Computed values

crystal & space group & case & theory & remark & result \\
\hline
SnGe5C2 & Cmm2 & at 6 GPa & HSE06 hybrid DFT & doubtful: the cell's symmetry or starting geometry may have kept it from a lower structure & electronic density of states near the Fermi level (within about 0.2 eV) 0.168 states/eV per atom \\
SrMgPtGe2 & I-4m2 & +2.25% (001) biaxial strain & r2SCAN+D3(BJ)-ATM & - & electronic density of states near the Fermi level (within about 0.2 eV) 0.337 states/eV per atom; E(ε) − E(0) 8.282 meV per atom; ⟨σ∥⟩ (tension positive) 2.720 GPa \\
TaVSi4 & Cm & cell parameters taken from TaNbSi4 & r2SCAN meta-GGA & - & electronic density of states near the Fermi level (within about 0.2 eV) 0.594 states/eV per atom; direction-averaged ωp 3.869 eV; direction-averaged resistivity scaling figure of merit (ρ0λ) 14.47 10⁻¹⁶ Ω m² \\
Al2Rh & Pmmm & on the lattice of Al2Cu & BEEF-vdW & doubtful: it relaxed to a cell whose proportions differ from the given one's by over 8% & electronic density of states near the Fermi level (within about 0.2 eV) 0.348 states/eV per atom \\
InAl3N2Sb2 & Cm & - & DFT-LDA & - & electronic density of states near the Fermi level (within about 0.2 eV) 0.239 states/eV per atom \\
RuSe2 & P4_2/mnm & - & DFT (PBEsol) & - & electronic density of states near the Fermi level (within about 0.2 eV) 0.479 states/eV per atom \\
Co2In2Ge & P-3m1 & - & DFT (PBEsol) & - & electronic density of states near the Fermi level (within about 0.2 eV) 0.725 states/eV per atom; shear modulus (VRH average) 59.94 GPa; VRH-averaged elastic modulus E 156.2 GPa; C11 210.7 GPa; C12 112.5 GPa; C13 94.37 GPa \\
GeC & P-6m2 & - & PBEsol+D3(BJ) & - & electronic density of states near the Fermi level (within about 0.2 eV) 0.373 states/eV per atom; Fermi-surface average of vF 9.969 10⁵ m/s; relative energy E_rel (reference: R3m structure) 1088 meV per atom \\
TaSnPtS6 & Cm & - & rVV10 & - & electronic density of states near the Fermi level (within about 0.2 eV) 0.380 states/eV per atom; shear modulus (VRH average) 17.47 GPa; VRH-averaged elastic modulus E 45.10 GPa; Poisson's ratio (Hill) 0.291 \\
Ti4WCu3 & P4/mmm & cell parameters taken from Ti4WZn3 & r2SCAN meta-GGA & - & electronic density of states near the Fermi level (within about 0.2 eV) 0.807 states/eV per atom; spin polarization near the Fermi level 2.98 %; largest single-site spin moment (m_max) 0.811 Bohr magnetons \\
Ta2CN & P3m1 & - & optB88-vdW & - & electronic density of states near the Fermi level (within about 0.2 eV) 0.594 states/eV per atom; Fermi-surface average of vF 3.447 10⁵ m/s \\
CaNiZn4 & P-6m2 & cell parameters taken from CaNiCu4 & r2SCAN+rVV10 & - & electronic density of states near the Fermi level (within about 0.2 eV) 0.441 states/eV per atom \\